| formula | space group | functional | ⟨q_Bader⟩(Zr) [e] | ⟨q_Bader⟩(Ti) [e] | ⟨q_Bader⟩(Rh) [e] | ⟨q_Bader⟩(As) [e] |
|---|---|---|---|---|---|---|
| Rh4TiZr2As4 | No. 6 | DFT (r2SCAN) | 1.69 | 1.44 | -0.62 | -0.58 |